* w-aluminum nitride, point defect v_N: r2SCAN with HSE06 band edges FWHM at 300 K of the luminescence from hole capture by a centre of charge 0 0.64 eV
* Mg6ZrO8 (Fm-3m), interstitial O: r2SCAN with HSE06 band edges (remark: further charges may be stable; The perfect crystal gains by a distortion that a defect or a carrier set off in another calculation, so it is probably unstable at 0 K, and these numbers are for the undistorted form) FWHM at 300 K of the luminescence from hole capture by a centre of charge -2 0.81 eV
* theta-aluminum oxide, point defect S_O, lattice site 4i, frac. coords [0.16, 0, 0.61]: r2SCAN with HSE06 band edges (remark: further charges may be stable) 300 K emission peak width (FWHM) for capture of a CBM electron by the +1 charge state 0.74 eV
* monoclinic GaAlO3 (C2/m), Cr on Ga's site: hybrid DFT (HSE06) 300 K emission peak width (FWHM) for capture of a CBM electron by the +1 charge state 0.92 eV
* InAsS3 (Cmc21), In vacancy: r2SCAN+rVV10 with HSE06 band edges (remark: further charges may be stable) 300 K emission peak width (FWHM) for capture of a CBM electron by the +2 charge state 0.31 eV
* SrZrF6 (strontium hexafluorozirconate) (Cmme, orthorhombic), point defect Cr_Zr: r2SCAN with HSE06 band edges 300 K emission peak width (FWHM) for capture of a CBM electron by the 0 charge state 0.92 eV
* SrB2S4 (P2_1/c, monoclinic), point defect Be_B, atomic position 4e: 0.47, 0.58, 0.57: r2SCAN with HSE06 band edges (remark: further charges may be stable) 300 K emission peak width (FWHM) for capture of a CBM electron by the 0 charge state 0.43 eV
* KNdS2 (R-3m), Mg on Nd's site: r2SCAN+rVV10 with HSE06 band edges (remark: further charges may be stable) 300 K emission peak width (FWHM) for capture of a CBM electron by the 0 charge state 0.55 eV
* quartz-type boron arsenate, point defect B_As: r2SCAN with HSE06 band edges (remark: further charges may be stable) 300 K emission peak width (FWHM) for capture of a CBM electron by the -1 charge state 0.90 eV
* Ba2GeO4 (barium orthogermanate) (P2_1/c, monoclinic), point defect N_O, atomic position 4e: 0.23, 0.18, 0.93: r2SCAN with HSE06 band edges 300 K emission peak width (FWHM) for capture of a CBM electron by the 0 charge state 0.64 eV
* Lu3Ga5O12 garnet, point defect Mn_Ga, Wyckoff 24d, x = 0.38, y = 0, z = 0.25: r2SCAN with HSE06 band edges FWHM at 300 K of the luminescence from hole capture by a centre of charge 0 0.70 eV
* AlSiSe3 (P-31m), P on Se's site: r2SCAN+rVV10 with HSE06 band edges 300 K emission peak width (FWHM) for capture of a CBM electron by the 0 charge state 0.42 eV